| crystal | space group | theory | remark | formation energy per atom [eV/atom] |
|---|---|---|---|---|
| AlRuAs | P4/nmm | LDA | - | -0.38 |
| GaSc3O6 | R-3, no. 148 | PBEsol | - | -3.21 |
| CrRh | P4/mmm | HSE06 | - | 0.52 |
| CdHg3S3Te | R3m | PET-MAD-S 1.6 (machine-learned potential) | - | -0.33 |
| Y2Cu2GeSn | P-6m2, no. 187 | vdW-DF3-opt2 | - | -0.65 |
| CdBe4MgTe6 | P3, no. 143 | PET-OMat-S (machine-learned potential) | - | -0.41 |
| MnSrCs2I4Br2 | I4/mmm, no. 139 | r2SCAN+rVV10 | - | -1.90 |
| Al2Co3Si | P4/mmm, no. 123 | r2SCAN | - | -0.54 |
| ZnPb4Se2Te3 | I-4m2 | LDA | doubtful: it includes the strain energy of another functional's geometry | -0.15 |
| Ti2RuSi2 | Immm | LDA | - | -0.77 |
| GaKSe2 | I-42d, no. 122 | PBEsol | - | -0.90 |
| Ga2LaGe2 | I4/mmm, no. 139 | LDA | doubtful: it includes the strain energy of another functional's geometry | -0.44 |
| Ta4Zr3HfN4 | I4mm, no. 107 | optB86b-vdW | doubtful: it includes the strain energy of another functional's geometry | -1.28 |
| PdTaGeSi | Pmn2_1, no. 31 | vdW-DF-cx | doubtful: it includes the strain energy of another functional's geometry | -0.26 |
| VNa3S2Se2 | Cmm2, no. 35 | PET-MAD-S 1.6 (machine-learned potential) | - | -1.13 |
| IO2F | Cc, no. 9 | LDA | doubtful: it includes the strain energy of another functional's geometry | -0.86 |
| Ru3Nb2Ti | P4/mmm, no. 123 | LDA | doubtful: it includes the strain energy of another functional's geometry | -0.34 |
| Ca2Li3 | P-3m1 | MS1 | - | 0.08 |
| Sc4SnC2Se | P-6m2 | r2SCAN | - | -1.12 |
| AgLi4NI2 | Immm, no. 71 | PBEsol | - | -0.78 |
| Ni2VSi2 | I4/mmm, no. 139 | PBEsol | - | -0.45 |
| Zn3CdSe3Te | Cm, no. 8 | LAK | doubtful: it includes the strain energy of another functional's geometry | -0.75 |
| WScO4 | Cmmm, no. 65 | LDA | doubtful: it includes the strain energy of another functional's geometry | -3.08 |
| MgCaS2 | Cmcm, no. 63 | LDA | - | -1.88 |
| InGaY4N6 | Cm | MACE-MPA-0 (machine-learned potential) | - | -1.07 |
| HgTi2Cl4 | C2/m, no. 12 | rVV10 | - | -1.42 |
| AgCuBa2C | P4/mmm, no. 123 | MACE-MPA-0 (machine-learned potential) | - | 0.18 |
| Pb2Ge2SeTe3 | R-3m, no. 166 | r2SCAN | - | -0.24 |
| LaIn2SbTe6 | Pm | SCAN+rVV10 | - | -0.57 |
| Pt6TiIn | P4/mmm, no. 123 | SevenNet-0 (machine-learned potential) | - | -0.65 |
| Y4MgSe7 | Cm, no. 8 | mBEEF | doubtful: it includes the strain energy of another functional's geometry | -1.93 |
| WRhPt | Imm2 | PET-OMAD-S (machine-learned potential) | - | -0.32 |